crystal	symmetry	case	theory	E_f [eV]
CaSc2MoO6	#146	neutral Sc on the Mo site, supercell size: 40 atoms, reference: pure elements	r²SCAN+rVV10	-5.86
TaW5Mo2	#139	neutral Mo on the Ta site, supercell size: 32 atoms, reference: pure elements	r²SCAN	0.33